Calculated properties

crystal, symmetry, case, method, remark, result
ordered GeS0.4Te0.6, #8, -, LDA, doubtful, hole mass (harmonic mean over directions) 0.088 m_e
AgBaLa2, #99, -, r2SCAN+SOC, -, density of states within about 0.2 eV of the Fermi level 1.285 states/eV per atom; mean Fermi velocity 2.701 10⁵ m/s
Be2CdHgSe4, #82, -, r²SCAN, -, formation energy -0.70 eV/atom
MoS8Sn2W, #156, -, r2SCAN+SOC, doubtful: it includes the strain energy of another functional's geometry, formation energy -0.46 eV/atom
Hg7Se5Te2, #166, -, TASK, doubtful, density of states within about 0.4 eV of the Fermi level 0.378 states/eV per atom
CsRbLi2Te2, P4mm, on the lattice of CsRbLi2Se2, PBE0, -, calculated smallest direct gap 3.601 eV
As2Ga3InSb2, #160, -, PBEsol, -, elastic constant C44 26.01 GPa; Poisson's ratio (Hill average) 0.265; Vickers hardness (empirical estimate) 4.557 GPa; longitudinal speed of sound in a polycrystal 4.138 km/s; transverse speed of sound in a polycrystal 2.339 km/s; elastic Debye temperature 258.2 K
Ba3InO, #221, -, PBEsol, without LO-TO splitting, highest zone-center phonon frequency 145 cm-1
ordered Sr0.5Ca0.5O, #141, -3% [110] uniaxial strain, r2SCAN+D3(BJ)-ATM, without LO-TO splitting, highest zone-center phonon frequency 373 cm-1
Au5Nb, #65, -, optB86b-vdW, "doubtful: the average over energy may be far from the value at the Fermi level itself, and can even change the other way", density of states within about 0.2 eV of the Fermi level 0.879 states/eV per atom
Ge2Ir, #140, -, PET-OMat-S (machine-learned potential), -, shear modulus (Hill average) 51.70 GPa; Young's modulus (Hill average) 139.0 GPa; energy relative to the Fm-3m structure 70.67 meV/atom; Poisson's ratio (Hill average) 0.344; longitudinal speed of sound in a polycrystal 4.366 km/s; transverse speed of sound in a polycrystal 2.128 km/s
Al2As3In5P4, #160, ε_biax = +1.6% in the (0001) plane, PET-OMAD-S+D3(BJ) (machine-learned potential), -, volume 24.8 Å³/atom
AuPd, #187, in the unit cell of PtPd, revTPSS, -, calculated band gap 0.00 eV
NaCl-type GaTe, -, -1% [111] uniaxial strain, HISS+SOC, -, lowest optical phonon at the zone centre (negative if imaginary) 57.82 cm⁻¹
CGe2Pb2Sn3, #160, -, HSE06, -, calculated band gap 0.00 eV
O6Sc2SnZn, #146, -, PBEsol+U, -, mean electron effective mass 0.44 m_e